Calculated properties

Task: estimate the DFT-PBEsol result for a sheet of BiSb3TeSe5.
Answer: ionization energy 5.4 eV

Q: What does PBE0@PBE give for a (10-10)-oriented Al2GaB3N3P3 surface in P31m, #157 (film thickness 4.8 Å)?
A: The ionization energy is 6.3 eV.

Q: What does DFT-PBEsol give for In4NSbAs2 in P1, #1?
A: The cell volume per atom is 26 Å3/atom.

Q: What does DFT-PBEsol give for Nb2CAl in R-3m, #166?
A: The mean density of states in a window of roughly ±0.4 eV centred on E_F is 0.553 states/eV per atom.

Q: What does DFT-PBEsol give for Mg3Zn3S2Se3Te in Pm, #6?
A: The cell volume per atom is 24 Å3/atom.

Task: estimate the DFT (LDA) result for GePb2SiC3Sn in Pmm2, #25.
Answer: energy relative to the composition-weighted average of GeSi3C3Sn and GePb3C3Sn in their Pmm2 forms 56.50 meV atom⁻¹

Q: What does DFT-PBE give for a neutral Pt-on-Ru antisite (Pt_Ru) in RuPt2 in Immm, #71 (27-atom simulation cell)?
A: The mean outward relaxation of the nearest neighbours around the defect is 0.030 angstrom and the largest host-atom relaxation distance is 0.070 angstrom.

Task: estimate the DFT-PBEsol result for the (010) surface of AgCuAl in Imm2 (4.8 Å film).
Answer: mean density of states in a window of roughly ±0.2 eV centred on E_F 0.401 states/eV per atom